Q: What does GGA-PBEsol give for the step along the [011̄] direction, of the type produced by an offcut toward (111), on the (211)-oriented surface of Mo (Im3̄m) (unreconstructed, one layer high, from the vicinal (855) surface with terraces 11.7 Å wide)?
A: The lowering of the step energy by relaxation (per period) is 89 meV, the number of missing neighbours per period (within 3.25 Å, beyond the terraces') is 1.33, the step period is 4.42 Å and the step height is 1.28 Å.

Task: estimate the GGA-PBEsol result for the step along [1-11] on the (110) surface of WSi2 (C11b structure, unreconstructed, one layer high, from the vicinal (3 2 -1) surface with terraces 9.8 Å wide, second lowest-energy edge termination in PBEsol at midway chemical potentials, whose least coordinated atom is Si with 5 neighbours, with 1 more Si atom per period than the crystal and its terraces would have).
Answer: lowering of the step energy by relaxation (per period) 106 meV, number of missing neighbours per period (within 3.13 Å, beyond the terraces') 4, step period 4.52 Å and step height 2.27 Å

Q: What does GGA-PBEsol give for the step edge parallel to [010] between (100) terraces of Ir (Fm3̄m) (unreconstructed, one layer high, from the vicinal (301) surface with terraces 5.8 Å wide)?
A: The lowering of the step energy by relaxation (per period) is 125 meV, the number of missing neighbours per period (within 3.25 Å, beyond the terraces') is 2, the step period is 3.84 Å and the step height is 1.92 Å.

Q: What does GGA-PBEsol give for the step edge parallel to [11̄0] between (110) terraces of NiAl (Pm3̄m) (unreconstructed, one layer high, from the vicinal (5 5 -1) surface with terraces 14.3 Å wide, lowest-energy edge termination in PBEsol at midway chemical potentials, whose least coordinated atom is Al with 7 neighbours, with 0.5 more Al atoms per period than the crystal and its terraces would have)?
A: The lowering of the step energy by relaxation (per period) is 44 meV, the number of missing neighbours per period (within 2.98 Å, beyond the terraces') is 4, the step period is 4.05 Å and the step height is 2.02 Å.